Simulation summary

r2SCAN predicts that interstitial oxygen at the (10-11) twin boundary in TaN (WC structure type) (solute in its most stable interstitial site, area per solute 0.90 nm²) (remark: not checked against measurements) has an energy of the segregated solute minus that of the solute at an interstitial site in bulk TaN of -3.23 eV.